DFT results

formula, symmetry, case, theory, middle eigenvalue of the elastic dipole P_ij [eV], highest eigenvalue of the force-dipole tensor [eV]
hexagonal ruthenium (Ru), P6_3/mmc, "substitutional Si dopant, 96 atoms in the defect-free supercell", DFT (r2SCAN), -2.7, -0.5